First-principles data

CoRh3O8 (R-3m) was studied in DFT-HSE06, where its density of electronic states g(E) within roughly 0.4 eV on either side of the Fermi level equals 0.218 states/eV per atom, its electron spin polarization in an energy window around EF equals -98.19 % and its highest spin magnetic moment among all atomic sites equals 0.632 Bohr magnetons.

MgHfZrPd (P4mm) was studied in DFT-PBEsol (remark: doubtful: it relaxed to a cell whose proportions differ from the given one's by over 8%), where its density of electronic states g(E) within roughly 0.4 eV on either side of the Fermi level equals 0.591 states/eV per atom.

Within optB88-vdW, Au2InBi2Sb (P-4m2) is found to have a density of electronic states g(E) within roughly 0.4 eV on either side of the Fermi level of 0.437 states/eV per atom.

Within r2SCAN+D3(BJ)-ATM, Mg2ScWS5O (P1) is found to have a density of electronic states g(E) within roughly 0.4 eV on either side of the Fermi level of 0.298 states/eV per atom and a ΔE_mix vs. R3 Mg2ScWO6 and R3 Mg2ScWS6 of 55.97 meV per atom.

Within r2SCAN-L, CsCl-type RhAl is found to have a density of electronic states g(E) within roughly 0.4 eV on either side of the Fermi level of 0.340 states/eV per atom.

Within r2SCAN+SOC, Eu2NiPdZn2Al4 (Amm2) is found to have a density of electronic states g(E) within roughly 0.4 eV on either side of the Fermi level of 1.324 states/eV per atom, a highest spin magnetic moment among all atomic sites of 6.394 Bohr magnetons and a largest magnitude of the atomic orbital moment μL of 0.475 Bohr magnetons.

NbGa (P21/m) was studied in HISS, where its density of electronic states g(E) within roughly 0.4 eV on either side of the Fermi level equals 0.198 states/eV per atom.

Within optB86b-vdW, Mg2Sc2Cu (I4/mmm) is found to have a density of electronic states g(E) within roughly 0.4 eV on either side of the Fermi level of 0.952 states/eV per atom.